cobalt aluminide (CoAl) in Pm-3m, No. 221, under [110] uniaxial tensile stress by DFT (r2SCAN) (remark: run without spin, though a magnetic state lies lower at the highest stress; past the first instability in r2SCAN) -> transverse strain ε⊥ orthogonal to [001] and the load under an applied tensile strain of 27.5% -1.9 %, transverse strain ε⊥ orthogonal to [001] and the load under an applied tensile strain of 30% -2.1 %